First-principles data

non-crystalline InGaZnO4 formed by cooling at 3 kelvin per picosecond, O atom (bonded to 1 Ga and 2 Zn; 3.42 Å from the defect) at interstitial H (charge +1; as a hydroxyl; nearest metals Zn at 2.3 Å, Ga at 2.4 Å, In at 2.5 Å, In at 2.8 Å and Zn at 3.0 Å) / LAK on r2SCAN geometries (remark: such values missed their lab check; a learned potential made the glass; includes a lasting rearrangement of the glass) / quadrupole coupling C_Q of ¹⁷O: 3.10 MHz